[r2SCAN] substitutional C on Si sites at the CoSi(001)/TiN(111) interface (B20 CoSi, Ti-terminated TiN), most open Si site substituted (one solute per 1.15 nm²), 6:15 commensurate cells, misorientation 0°, TiN strains 1.5% and -2.4% (remark: not checked against measurements; an idealized interface, with no sites tried inside the TiN; may not be fully relaxed; the host has moments that may be an artifact; the interface was relaxed in a higher electronic state; the solute relaxes over 1 Å off that site): solute segregation energy, referenced to a substitutional site in bulk CoSi (negative values favour segregation) = -1.62 eV
[RPBE] Co substituting for Si at the coincidence interface between O-terminated α-quartz SiO2(0001) and B20 CoSi(001), interface supercell with 8:7 surface cells, twist 0°, SiO2 strain components 2.9% and 1.8%, 1 antisite atom per 1.54 nm² (remark: not checked against measurements; an idealized interface, with no sites tried inside the SiO2; the partner has distorted; the host has moments that may be an artifact; the interface was relaxed in a higher electronic state): solute segregation energy to the energetically preferred site from a substitutional site in bulk CoSi (negative if bound) = -0.42 eV
[r2SCAN] B substituting for Si at the coincidence interface of B20 CoSi(001) with Ta-terminated WC-type TaN(0001), solute on the most compressed Si site, one per 1.54 nm², 8:21 cell match, 0° rotation, TaN strain -0.5% and -1.5% (remark: not checked against measurements; an idealized interface, with no sites tried inside the TaN; the host has moments that may be an artifact; the interface was relaxed in a higher electronic state): solute segregation energy, referenced to a substitutional site in bulk CoSi (negative values favour segregation) = -0.54 eV
[PBEsol] Cl substituting for Si at the coincidence interface of B20 CoSi(001) with Ti(0001), Γ = 1/1.15 atoms/nm², 6:15 interface supercell, twisted by 0°, Ti lattice strained 3.4% and -0.5% (remark: not checked against measurements; an idealized interface, with no sites tried inside the Ti; the partner has distorted; a lower structure may exist; a lower, rearranged form isn't counted; the interface was relaxed in a higher electronic state; the solute relaxes over 1 Å off that site): solute segregation energy to the energetically preferred site from a substitutional site in bulk CoSi (negative if bound) = -3.41 eV